Computed values

compound; system; theory; remark; Y 3d5/2 binding energy shift relative to the substrate peak [eV]
bixbyite (Ia-3) Y₂O₃ with a hydroxylated (111) face carrying bridging OH at an areal density of 3.1 nm⁻²; "surface Y atom (bonded to 5 O, and to 2 C of the adsorbate; 1.6 Å below the adsorbate-free surface's top heavy atom) beside the adsorbed product of the step OH* + aniline → NHPh* + H2O, adsorbed at an areal density of 0.52/nm²"; PBEsol ΔSCF on r2SCAN+rVV10 geometries; "its lab check passed, but had no case like this; the product may have lower forms; less sure for a transition metal in a compound"; 0.17